Simulation summary

HfCdMg2 [P4/mmm] was studied in HSE06, where its minimum optical phonon frequency ω$_{min}$ at the Γ point (imaginary modes negative) equals 106.7 cm⁻¹.

NaHCl2 [Pnnm] (+4.5% uniaxial strain along [010]) was studied in PBEsol, where its hole effective mass (harmonic mean over directions) equals 1.311 m_e, its E$_{strained}$ − E$_{unstrained}$ equals 2.316 meV atom⁻¹ and its uniaxial normal stress (compression negative) equals 0.837 GPa.

VSn$_{3}$S$_{3}$Se$_{5}$ [Pm] was studied in rev-vdW-DF2 (remark: doubtful: the average over energy may be far from the value at the Fermi level itself, and can even change the other way), where its density of states within about 0.4 eV of the Fermi energy equals 0.350 states/eV per atom.

Ta2Ir5Co [Amm2] (+1% biaxial strain in the (001) plane) was studied in r²SCAN, where its average volume per atom equals 14.7 A^3/atom.

Y3Ga5O12 [Ia-3d] was studied in SevenNet-0 (machine-learned potential), where its polycrystalline longitudinal sound velocity equals 6.689 km s⁻¹, its transverse wave speed c$_{T}$ in a polycrystalline solid equals 3.626 km s⁻¹ and its elastic-constant Debye temperature T$_{D}$ equals 526.1 K. In the lab, it shows a Debye temperature of 585 K (garnet, from elastic constants).

Hf$_{3}$V$_{3}$GeSi$_{2}$ [P$\bar{6}$2m] was studied in PBEsol, where its E$_{form}$ equals -0.63 eV atom⁻¹.

Within r²SCAN, VCo5Al2 [R-3m] (remark: doubtful) is found to have an E$_{form}$ of -0.33 eV atom⁻¹.

BeZrIrAl [P4$_{2}$/mmc] was studied in r2SCAN-L, where its density of states within about 0.4 eV of the Fermi energy equals 0.423 states/eV per atom.